DFT results

* CaAuAgIn in F-43m, No. 216: DFT (r2SCAN) density of states N(E) averaged over approximately EF ± 0.2 eV 0.387 states/eV per atom, Fermi velocity averaged over the Fermi surface 9.076 10⁵ m/s
* Al2SSe2 in Cm: PET-OMAD-S (machine-learned potential) Hill-averaged shear modulus GH 18.82 GPa, VRH Young's modulus 46.79 GPa, ν (Hill average) 0.243, longitudinal sound speed in the polycrystalline material 4.000 km s⁻¹, shear sound speed (polycrystalline) 2.329 km s⁻¹, elastic Debye temperature θD 269.1 K
* Al2B6N5P3 in P3m1, No. 156, -4.5% (0001) biaxial strain: DFT (PBEsol) strain energy Es 57.88 meV/atom, mean in-plane stress (negative in compression) -21.95 GPa
* ordered Mg0.5Hg0.5S in P-4m2, No. 115: RPA@r²SCAN formation energy from the elements -1.00 eV/atom